Calculated properties

- Ta₃TeSe₅ (Cm): rVV10 volume 23.7 Å³ per atom